First-principles data

formula, space group, theory, softest optical mode frequency at q = 0 (negative if unstable) [cm⁻¹], electron-phonon coupling constant λ, mean free path l_e of conduction electrons at 300 K [nm]
Ni₆Zn₂N, "Fm3̄m, cubic", PBEsol, 123.0, 0.277, 6.247